Ru at the Rh(111)/3C-SiC(111) coincidence interface with Si-terminated SiC, solute coverage 1 atom per 0.75 nm², 4:3 coincidence cell, 30° rotation, SiC strained 0.7% and 0.7% by DFT-r2SCAN (remark: not checked against measurements; an idealized interface, with no sites tried inside the SiC; the conductor would break within itself first; includes a transfer of charge that parted faces wouldn't have) -> surface segregation energy, substitutional solute in bulk Rh to the SiC fracture surface, negative if bound 0.09 eV
Ni at the coincidence interface of Rh(111) with two sheets of graphene, one solute atom per 0.81 nm², matched at 13:16 surface cells, rotated by 13.9°, graphene strained by -1.6% and -1.6% by r²SCAN+rVV10 (remark: not checked against measurements; an idealized interface, with no sites tried inside the graphene; the host has moments that may be an artifact) -> E_seg^FS, solute from a bulk substitutional site in Rh to the Rh fracture surface (negative = binding) -0.22 eV
Ru at the coincidence interface of Rh(111) with TiN(001), one solute atom per 1.00 nm², matched at 16:11 surface cells, rotated by 4.3°, TiN strained by 2.4% and -0.8% by DFT-r2SCAN (remark: not checked against measurements; an idealized interface, with no sites tried inside the TiN; the host has moments that may be an artifact) -> surface segregation energy, substitutional solute in bulk Rh to the TiN fracture surface, negative if bound 3.00 eV